Computed values

Compound & System & Theory & mag. moment on the SiH (atomic spheres, 6.85 fs) [μB] & mag. moment on the SiH (atomic spheres, 14.2 fs) [μB] & mag. moment on the SiH (atomic spheres, 22.88 fs) [μB] & mag. moment on the SiH (atomic spheres, 32.7 fs) [μB] & mag. moment on the SiH (atomic spheres, 44.52 fs) [μB] & mag. moment on the SiH (atomic spheres, 59.79 fs) [μB] \\
\hline
initially clean Si(100)-p(2×2) (asymmetric dimers) with 3.4 H/nm² added & recoil ejection of SiH from the surface, 9.649 eV of recoil energy imparted along the outward normal to the entire SiH moiety, attached via 3 Si–Si bonds with its Si lying 1.39 Å beneath the topmost atom, 1.18 nm² simulation cell, 0 K, single run & r2SCAN molecular dynamics & 0.00 & 0.00 & 0.04 & 0.02 & 0.01 & 0.00 \\